{"compound": "Sr2AlO3H", "space_group": "I4mm", "system": "+3% biaxial strain in the (110) plane, other dimensions held", "method": "HSE", "computed E_g [eV]": 5.20}
{"compound": "Pt6AgSb", "space_group": "Fm-3m", "system": "same cell size and shape as Pt6CuSb", "method": "r2SCAN+D3(BJ)", "electronic density of states near the Fermi level (within about 0.2 eV) [states/eV per atom]": 0.645}
{"compound": "Ra3Sr2CaSe3Te3", "space_group": "Cm", "method": "GGA-PBEsol", "remark": "doubtful", "electron effective mass m* [m_0]": 0.38}
{"compound": "LuPt", "space_group": "Cmcm", "system": "same cell size and shape as YPt", "method": "r2SCAN+rVV10", "electronic density of states near the Fermi level (within about 0.2 eV) [states/eV per atom]": 0.603, "mean Fermi velocity ⟨v_F⟩ [10⁵ m/s]": 5.226}
{"compound": "Zr2VN3", "space_group": "Immm", "method": "revTPSS", "magnetic moment [μB/atom]": 0.29}
{"compound": "Ba3SrCa4Sn4", "space_group": "Pm", "method": "GGA-PBEsol", "remark": "doubtful: the gap is so narrow that the bands may be inverted", "electron effective mass m* [m_0]": 0.17}
{"compound": "SrNiCuZn", "space_group": "R3m", "method": "GGA-PBEsol", "remark": "without LO-TO splitting", "highest Γ-point phonon frequency [cm^-1]": 248}
{"compound": "CsRbCaThSe4", "space_group": "P2/m", "method": "r²SCAN", "highest Γ-point phonon frequency of the simulation cell [cm^-1]": 197.3, "energy relative to the composition-weighted average of Rb2CaThSe4 and Cs2CaThSe4 in their P2/m forms [meV atom⁻¹]": 0.490}
{"compound": "NiPdIn4", "space_group": "P4/mmm", "method": "HSE", "minimum optical phonon frequency ω_min at the Γ point (imaginary modes negative) [cm^-1]": 78.12}
{"compound": "SrCa2LaNi", "space_group": "P4/mmm", "system": "-2.25% biaxial strain in the (100) plane", "method": "r²SCAN", "electronic density of states near the Fermi level (within about 0.2 eV) [states/eV per atom]": 0.726, "total energy per atom referenced to zero strain [meV atom⁻¹]": 7.734, "avg. in-plane stress (+ = tension) [GPa]": -1.571}
{"compound": "NaBi2TaO6", "space_group": "R3", "system": "-3% biaxial strain in the (10-10) plane", "method": "r²SCAN", "minimum optical phonon frequency ω_min at the Γ point (imaginary modes negative) [cm^-1]": 75.48, "mean high-frequency relative permittivity": 5.131, "mean long-wavelength refractive index": 2.265}
{"compound": "CoNi3Si8", "space_group": "Pm-3m", "system": "-1.5% [110] uniaxial strain", "method": "LDA", "V/N [Å3/atom]": 12.5}